| Compound | Space group | System | Functional | Remark | Surface energy γ [J/m^2] |
|---|---|---|---|---|---|
| Sb2TeS2(0001) | R-3m | - | r²SCAN+rVV10 | - | 0.1 |
| ScZr2N3(010) | Immm | - | r2SCAN | - | 1.6 |
| CaCu5-type lanthanum pentanickel(20-21) | - | - | r2SCAN | - | 1.9 |
| Sr2BiTaO6(001) | C2/m | - | r2SCAN | perhaps lowered by a distortion | 0.6 |
| La7Ta3W4O30(001) | P-1 | - | r2SCAN | - | 0.5 |
| PdIrO4(10-2) | P2/m | - | r2SCAN | - | 1.3 |
| Ta7W5 | Cmmm | (041) surface | r2SCAN | - | 3.2 |
| sodalite-type Ca4Al6O12Te(100) | - | - | r2SCAN | - | 1.7 |
| Ba3Ag4Au4(112) | Immm | - | r2SCAN | - | 0.6 |
| Ta2MnAl3(12-32) | R-3m | - | r2SCAN | - | 2.3 |
| LiLa4GaO8(100) | Cmmm | - | r2SCAN | - | 1.0 |
| KAlTe2(110) | I4/mcm | - | r²SCAN+rVV10 | - | 0.3 |